We ran r²SCAN+rVV10 on trigonal Bi$_{2}$Br$_{3}$Cl$_{3}$ [P312, trigonal] and found that its maximum zone-center phonon frequency without the nonanalytic correction is 245 cm⁻¹, its Raman scattering efficiency of the strongest peak in the 120–400 cm⁻¹ range is 492.5 10⁻⁹ per cm and steradian, its combined scattering efficiency of all Raman peaks from 120 to 400 cm⁻¹ (longitudinal optical phonons omitted) is 1369.6 10⁻⁹ per cm and steradian and its Raman area ratio A$_{peak}$/A$_{total}$ (strongest peak within 120–400 cm⁻¹ over full spectrum) is 24 %.
When orthorhombic AlLa$_{2}$Si$_{2}$ [Immm, orthorhombic] is calculated with GGA-PBEsol, the V/N is 23 Å³/atom.